Simulation summary

We ran r²SCAN on an O atom (bonded to 1 Ga and 2 Zn; to 1 In, 1 Ga and 2 Zn without the defect; 3.26 Å from the defect) at an O vacancy holding two H (charge 0; as two H on metals; the missing O was bonded to 1 In, 1 Ga and 1 Zn; nearest metals Zn at 2.1 Å, In at 2.1 Å, Zn at 2.7 Å, Ga at 3.0 Å and Ga at 3.1 Å) in amorphous InGaZnO4 cooled from the melt at 3 K/ps (remark: not checked against measurements; a learned potential made the glass; with the core hole its sign may differ) and found that its initial-state O 1s core-level binding energy shift relative to the O average in the defect-free film is -0.17 eV and its initial-state contribution to the O 1s binding energy shift, referenced to the same atom with no defect present is -0.50 eV.